{"formula": "Hf2P2S", "sg": "P-3m1", "case": "(10-11) surface, 9.3 Å film", "xc": "WC", "remark": "doubtful: it includes the strain energy of another functional's geometry", "γ_surf [J m⁻²]": 1.02}
{"formula": "orthorhombic ordered PtGe0.5Si0.5(010) surface", "sg": "Pmc2_1", "case": "18.3 Å film", "xc": "PET-OMAD-S (machine-learned potential)", "γ_surf [J m⁻²]": 1.87}
{"formula": "monoclinic hafnium zirconium nitride HfZr5N6(100) surface", "sg": "C2/m", "case": "20.7 Å film", "xc": "r²SCAN", "remark": "doubtful: it includes the strain energy of another functional's geometry", "γ_surf [J m⁻²]": 1.63}
{"formula": "AgAlSSe", "sg": "Cc", "case": "(010) surface, 12.2 Å film", "xc": "LDA", "remark": "doubtful: it includes the strain energy of another functional's geometry", "γ_surf [J m⁻²]": 0.52}
{"formula": "monoclinic hafnium niobium nitride HfNbN2(010) surface", "sg": "C2/m", "case": "7.7 Å film", "xc": "MACE-MPA-0 (machine-learned potential)", "γ_surf [J m⁻²]": 2.00}
{"formula": "orthorhombic titanium monosilicide(010) surface", "sg": "Cmmm", "case": "12.3 Å film", "xc": "MACE-MPA-0 (machine-learned potential)", "γ_surf [J m⁻²]": 1.22}
{"formula": "aluminium(001) surface", "case": "6.1 Å film", "xc": "LDA", "remark": "doubtful: it includes the strain energy of another functional's geometry", "γ_surf [J m⁻²]": 1.17, "measured": "Al (fcc, Fm-3m): mean surface energy 1.169 J/m² (polycrystal, ultrasonic measurement)"}
{"formula": "indium monoantimonide(110) surface", "case": "6.8 Å film", "xc": "RPBE", "remark": "doubtful: it includes the strain energy of another functional's geometry", "γ_surf [J m⁻²]": 0.30}
{"formula": "rhombohedral cobalt monoaluminide(11-20) surface", "sg": "R-3m", "case": "9.4 Å film", "xc": "LDA", "remark": "doubtful: it includes the strain energy of another functional's geometry", "γ_surf [J m⁻²]": 2.20}
{"formula": "L21 AlRu2Nb(110) surface", "case": "8.6 Å film", "xc": "SevenNet-l3i5 (machine-learned potential)", "γ_surf [J m⁻²]": 2.25}
{"formula": "Ni2In3", "sg": "P-3m1", "case": "(0001) surface, 10.7 Å film", "xc": "PET-OMAD-S (machine-learned potential)", "γ_surf [J m⁻²]": 1.19}
{"formula": "tetragonal AGS(110) surface", "case": "4.1 Å film", "xc": "GGA-PBE", "γ_surf [J m⁻²]": 0.28}
{"formula": "Pb3Cd2SeTe4", "sg": "R-3m", "case": "(11-20) surface, 4.4 Å film", "xc": "GGA-PBEsol", "γ_surf [J m⁻²]": 0.21}
{"formula": "RhGe", "sg": "Pnma", "case": "(001) surface, 9.7 Å film", "xc": "GGA-PBE", "γ_surf [J m⁻²]": 1.47}
{"formula": "tetragonal CdBaSbF(100) surface", "sg": "P4/nmm", "case": "4.6 Å film", "xc": "PET-OMat-S+D3(BJ) (machine-learned potential)", "γ_surf [J m⁻²]": 0.63}
{"formula": "beta-trisilicon tetranitride(0001) surface", "case": "4.4 Å film", "xc": "GGA-PBE", "γ_surf [J m⁻²]": 2.81, "measured": "Si3N4 (phase not stated): mean surface energy 1.8 J/m² (clean powder)"}
{"formula": "cubic intermetallic TaMn2Al(110) surface", "sg": "Fm-3m", "case": "6.3 Å film", "xc": "GGA-PBEsol", "γ_surf [J m⁻²]": 2.72}
{"formula": "monoclinic TiGeSi(001) surface", "sg": "P2/c", "case": "4.3 Å film", "xc": "r²SCAN", "remark": "doubtful: it includes the strain energy of another functional's geometry", "γ_surf [J m⁻²]": 1.63}
{"formula": "Hf5TiC6", "sg": "C2/m", "case": "(100) surface, 4.8 Å film", "xc": "GGA-PBE", "remark": "doubtful: it includes the strain energy of another functional's geometry", "γ_surf [J m⁻²]": 3.76}
{"formula": "tetragonal lithium calcium orthosilicate(100) surface", "sg": "I-42m", "case": "12.6 Å film", "xc": "BLYP+D3(BJ)", "remark": "doubtful: it includes the strain energy of another functional's geometry", "γ_surf [J m⁻²]": 1.82}
{"formula": "rhombohedral ordered Mg0.5Zn0.5O(11-20) surface", "sg": "R3m", "case": "8.2 Å film", "xc": "rigid-ion Morse (force field)", "γ_surf [J m⁻²]": 1.28}
{"formula": "orthorhombic platinum palladium silicide PtPdSi2(100) surface", "sg": "Pmn2_1", "case": "7.1 Å film", "xc": "GGA-PBE", "remark": "doubtful: it includes the strain energy of another functional's geometry", "γ_surf [J m⁻²]": 1.47}
{"formula": "monoclinic titanium iridium silicide TiIrSi2(010) surface", "sg": "P2_1/m", "case": "4.0 Å film", "xc": "GGA-PBEsol", "γ_surf [J m⁻²]": 1.68}
{"formula": "C49 zirconium disilicide(001) surface", "case": "5.5 Å film", "xc": "PET-OMat-S (machine-learned potential)", "γ_surf [J m⁻²]": 1.61}
{"formula": "orthorhombic platinum(IV) fluoride(110) surface", "sg": "Fdd2", "case": "6.8 Å film", "xc": "AM05", "remark": "doubtful: it includes the strain energy of another functional's geometry", "γ_surf [J m⁻²]": 0.63}
{"formula": "cubic calcium osmium hydride Ca2OsH6(111) surface", "sg": "Fm-3m", "case": "4.1 Å film", "xc": "GGA-PBEsol", "γ_surf [J m⁻²]": 0.59}
{"formula": "orthorhombic PtGeSe(100) surface", "sg": "Pca2_1", "case": "9.0 Å film", "xc": "GGA-PBEsol", "γ_surf [J m⁻²]": 1.15}
{"formula": "orthorhombic ordered In0.2Ga0.6Al0.2As(010) surface", "sg": "Imm2", "case": "6.1 Å film", "xc": "GGA-PBEsol", "γ_surf [J m⁻²]": 0.72}
{"formula": "monoclinic ordered Sc0.25In0.5Al0.25N(010) surface", "sg": "Cm", "case": "5.1 Å film", "xc": "GGA-PBE", "remark": "doubtful: it includes the strain energy of another functional's geometry", "γ_surf [J m⁻²]": 1.47}
{"formula": "monoclinic intermetallic Li2Ag5(001) surface", "sg": "C2/m", "case": "8.6 Å film", "xc": "GGA-PBE", "γ_surf [J m⁻²]": 0.65}
{"formula": "tetragonal ordered W0.5Mo0.5Si2(110) surface", "sg": "P4/mmm", "case": "9.0 Å film", "xc": "GGA-PBE", "remark": "doubtful: it includes the strain energy of another functional's geometry", "γ_surf [J m⁻²]": 2.22}
{"formula": "monoclinic intermetallic In4Sn(010) surface", "sg": "C2/m", "case": "7.1 Å film", "xc": "LDA", "remark": "doubtful: it includes the strain energy of another functional's geometry", "γ_surf [J m⁻²]": 0.57}